When an O atom (bonded to 1 In and 2 Ga; 3.18 Å from the defect) at an O vacancy (charge +2; the missing O was bonded to 1 In, 1 Ga and 1 Zn; nearest metals Zn at 2.0 Å, In at 2.3 Å, Ga at 2.5 Å, Zn at 3.1 Å and In at 3.3 Å) in amorphous InGaZnO4 (cooled at 270 K/ps) is calculated with LAK on r²SCAN geometries (remark: such values missed their lab check; a learned potential made the glass), the ¹⁷O QCC (C_Q) is 3.89 MHz.
When an O atom (bonded to 3 In and 1 Ga at 2.09 to 2.24 Å) in amorphous In-Ga oxide (In:Ga = 3:1) (defect-free, quenched sample 3) is calculated with HSE06 on r²SCAN geometries (remark: such values missed their lab check; a learned potential made the glass; the sign means little, as η is near 1), the ¹⁷O QCC (C_Q) is -1.78 MHz.